Calculated properties

formula; space group; system; functional; remark; result
Ta4AuSiC2 (11-20); P-6m2; t_film = 6.3 Å; r²SCAN; -; surface energy σ 2.6 J m⁻²
FeSi2; P4/mmm; Mn substituting for Si, 1 in 16; MACE-MPA-0 (machine-learned potential); -; substitution energy 0.5 eV
Ti6Al2N; P-3m1; point defect Ga_Al, 1/6 substitution; r²SCAN; -; N(E) within ~0.4 eV of E_F 0.903 states/eV per atom
MgScGa; P31m; neutral point defect V_Ga (next to 6 Mg and 3 Sc), 27-atom simulation cell; GGA-PBEsol; -; N(E) within ~0.4 eV of E_F 0.507 states/eV per atom
LiC12; P6/mmm; sheet, 3 layers; rev-vdW-DF2; -; N(E) within ~0.2 eV of E_F 0.138 states/eV per atom
InAl3As4 (11-20); P3m1; t_film = 4.1 Å; HLE16; -; VBM depth below vacuum 6.8 eV
Ca2Rh2Fe2As3P; C2; -; r²SCAN; doubtful: it relaxed to a cell whose proportions differ from the given one's by over 8%; heat of formation -0.7 eV atom⁻¹
γ-Ti3O5; C2/c; point defect Hf_Ti (site 2 of 2), 1/12 substitution; r²SCAN; -; N(E) within ~0.4 eV of E_F 0.597 states/eV per atom
W2Mo2CrC5; Amm2; -; r²SCAN; -; N(E) within ~0.4 eV of E_F 0.213 states/eV per atom
BaSn5Te6; C2/m; -; r²SCAN; -; volume 35 Å³/atom
CaScS2; R-3m; neutral point defect V_Ca, 28-atom simulation cell; r²SCAN; -; N(E) within ~0.4 eV of E_F 0.391 states/eV per atom
Rb2PdF3Cl; Amm2; neutral point defect Pd_i, 28-atom simulation cell; HSE; -; computed energy of the lowest unoccupied state relative to the highest occupied state 1.832 eV